- F-terminated Si(100)-(2×1) (one F per dimer atom), etch step (*Si)2(*SiF)SiF + MeOH(g) → (*Si)2(*SiF)Si(OCH3) + HF(g) (MeOH replacing F), 1.18 nm² cell: HSE06-D3(BJ)//r²SCAN+rVV10 with a ωB97M-V cluster correction (remark: not checked against measurements) pre-reaction adsorption energy (negative = favorable) -0.52 eV, net energy change from isolated reactants to isolated products 0.12 eV, ΔE_rxn from isolated reactants to adsorbed products (before desorption) -0.38 eV, desorption energy of the gas-phase product 0.51 eV
- hydroxylated α-quartz SiO2(0001) (9.7 geminal silanols/nm²), etch step (*O)2SiF2 + NH3(g) → (*O)SiF2(NH2) + *OH (NH3 breaking the Si-O back bond), 1.44 nm² cell: HSE06-D3(BJ)//r²SCAN+rVV10 with a CCSD(T) cluster correction (remark: not checked against measurements) pre-reaction adsorption energy (negative = favorable) -0.78 eV, product energy relative to the separated reactants 0.67 eV
- beta-Si3N4 (0001) surface, 6.0 NH2/nm² + 6.0 NH/nm², reaction N-H* + SiMe3(NHSiMe3) → N-SiMe3* + SiMe3(NH2) (first ligand exchange), 1.50 nm² cell: HSE06-D3(BJ)//r²SCAN+rVV10 (remark: not checked against measurements) adsorption energy prior to reaction, negative for binding -0.74 eV, E(separated products) − E(separated reactants) -0.31 eV, energy of reaction from isolated reactants to adsorbed products, before any product desorbs -0.87 eV, desorption energy of the gaseous product 0.57 eV
- Si0.5Ge0.5(100)(2×1)-H with all dimer atoms singly H-terminated, reaction Si-H* + AlMe2(OiPr) → Si-AlMe(OiPr)* + CH4 (ligand exchange on a hydrogen-ended surface), 1.22 nm² cell: r²SCAN+rVV10 (remark: not checked against measurements; one random arrangement of the alloy) adsorption energy prior to reaction, negative for binding -0.59 eV, E(separated products) − E(separated reactants) -0.81 eV, energy of reaction from isolated reactants to adsorbed products, before any product desorbs -1.01 eV, desorption energy of the gaseous product 0.21 eV